Calculated properties

r2SCAN+rVV10 run on FeRh2Al8 (space group Immm), (001) surface, 5.3 Å film (remark: not the ground state) finished: work function = 4.4 eV